{"compound": "aluminium arsenide", "system": "migration of the sulfur interstitial, path: the lowest for long-range travel, charge 0", "method": "HSE06", "remark": "not checked against measurements", "lowest principal value of the elastic dipole difference, saddle point minus orientation-averaged ground state (positive = expansive) [eV]": -4.7, "ΔP2 (ΔP1 ≤ ΔP2 ≤ ΔP3), principal values of the saddle-point elastic dipole minus the orientation-averaged ground-state dipole, positive = expansive [eV]": 3.9, "ΔP_max, largest principal elastic dipole of the transition state after subtracting the orientation-averaged ground-state dipole (positive for dilatation of the crystal) [eV]": 4.7}
{"compound": "rutile SnO2", "space_group": "P42/mnm", "system": "V migration by the interstitial mechanism, path: the lowest for long-range travel along one line, charge +3", "method": "HSE06", "remark": "the supercell may bias an open shell's anisotropy; not checked against measurements", "lowest principal value of the elastic dipole difference, saddle point minus orientation-averaged ground state (positive = expansive) [eV]": 2.7, "ΔP2 (ΔP1 ≤ ΔP2 ≤ ΔP3), principal values of the saddle-point elastic dipole minus the orientation-averaged ground-state dipole, positive = expansive [eV]": 3.6, "ΔP_max, largest principal elastic dipole of the transition state after subtracting the orientation-averaged ground-state dipole (positive for dilatation of the crystal) [eV]": 3.6}
{"compound": "α-quartz germanium(IV) oxide", "space_group": "P3121, trigonal", "system": "migration of the antimony interstitial, path: the lowest for long-range travel along one line, charge +3", "method": "r²SCAN", "remark": "a rival form or path lies close; not checked against measurements", "lowest principal value of the elastic dipole difference, saddle point minus orientation-averaged ground state (positive = expansive) [eV]": -2.4, "ΔP2 (ΔP1 ≤ ΔP2 ≤ ΔP3), principal values of the saddle-point elastic dipole minus the orientation-averaged ground-state dipole, positive = expansive [eV]": 1.7, "ΔP_max, largest principal elastic dipole of the transition state after subtracting the orientation-averaged ground-state dipole (positive for dilatation of the crystal) [eV]": 2.7}
{"compound": "α-titanium", "space_group": "P63/mmc, hexagonal", "system": "vacancy-assisted diffusion of substitutional palladium on titanium sites, path: the lowest for long-range travel within one plane", "method": "RPBE", "remark": "a rival form or path lies close; the same calculation in PBEsol missed its lab check", "lowest principal value of the elastic dipole difference, saddle point minus orientation-averaged ground state (positive = expansive) [eV]": -2.1, "ΔP2 (ΔP1 ≤ ΔP2 ≤ ΔP3), principal values of the saddle-point elastic dipole minus the orientation-averaged ground-state dipole, positive = expansive [eV]": 1.2, "ΔP_max, largest principal elastic dipole of the transition state after subtracting the orientation-averaged ground-state dipole (positive for dilatation of the crystal) [eV]": 4.8}